{"formula": "LaMoO4", "sg": "P2_1/c", "xc": "r²SCANh", "static dielectric constant": 24}